DFT results

Calculations on a Cr_i center in c-elemental silicon (charge +1, spin 5/2, about Td symmetry) with PBEsol on HSE06 geometries yield a total spin population on the Cr atoms of 3.28 electrons and a total spin population on the Si atoms of 1.72 electrons.
Calculations on Cr on Hf's site in monoclinic HfO2 (space group P21/c) (charge -2, spin 2, about C1 symmetry) with r2SCAN on HSE06 geometries yield a total spin population on the Cr atoms of 3.67 electrons, a total spin population on the Hf atoms of 0.07 electrons and a total spin population on the O atoms of 0.26 electrons.